First-principles data

1. PbCd3SSe3 in P3m1: PBEsol mh* (harmonic average over directions) 0.733 m0